{"formula": "the reaction NiCp(NO)* → Ni(Cp)* + NO* on Si-terminated NiSi2(111)", "xc": "rev-vdW-DF2", "remark": "this method missed its lab check", "activation energy (E_a) relative to the adsorbed reactant state [eV]": 0.45, "apparent activation energy relative to the gas-phase reactant [eV]": -1.09}
{"formula": "two-layer PtS2 with antiparallel alignment and atomic planes ordered AbC AcB from bottom to top", "case": "stacking order: bottom → top, anions: uppercase, applied field: D/ε0 out of plane, positive direction: up, geometry: fixed", "xc": "r²SCAN+rVV10", "remark": "not checked against measurements", "calculated band-gap energy at 2 V/nm [eV]": 1.360}